Computed values

* CdZn<sub>2</sub>STe<sub>2</sub> (I-4m2, tetragonal), [001] axis strained uniaxially by -3%: r²SCAN mean atomic volume 27 Å^3/atom
* TaPt<sub>2</sub>SSe<sub>5</sub> (P3m1, trigonal), at a pressure of 2 GPa: HSE06+D3(BJ) mean atomic volume 19 Å^3/atom
* Ca<sub>2</sub>AuIn<sub>3</sub> (Cm, monoclinic): r2SCAN+SOC mean atomic volume 25 Å^3/atom
* Zr2S2SeTe (P3m1): r2SCAN+rVV10 mean atomic volume 26 Å^3/atom